With DFT-PBEsol, we obtain for a neutral Ge vacancy in GeSiO4 (Cmmm) (24-atom cell, from the pure elements) an E_f of 11.07 eV. Calculations on a (110)-oriented zincblende silicon carbide surface (H-terminated 20.1 Å slab) with DFT-PBEsol yield a calculated electronic band gap of 1.43 eV. In the lab, bulk SiC (3C, F-43m) shows a band gap of 2.36 eV (300 K). With PET-OMAD-S (machine-learned potential), we obtain for a Mg atom occupying a Ga lattice site in In₂GaAs₂Sb (P3m1) (1/4 substitution) an energy of substitution of -0.35 eV. Calculations on a Ta atom occupying a W lattice site in a sheet of tungsten telluride (Ta doping level: 14.3%) with DFT-PBEsol yield a WF of 4.87 eV. Calculations on a sheet of BiSbSeTe2 (P21/m) (2 layers) with r2SCAN+D3(BJ) yield a calculated smallest direct gap of 0.743 eV. Calculations on the (100) surface of TiWO5 (Pmn21) (5.7 Å film) with DFT-PBE yield a calculated smallest direct gap of 2.509 eV. Calculations on an isolated sheet of Ge₂BiSb₃Te₈ (Pm) (1 layer thick) with DFT-r2SCAN (remark: doubtful: it includes the strain energy of another functional's geometry) yield a formation energy of -0.10 eV per atom. With DFT-PBE, we obtain for Zn₅S₂Se₂Te (I-4m2) a lowest optical-branch frequency at the BZ center (negative for an imaginary mode) of 35.29 cm-1.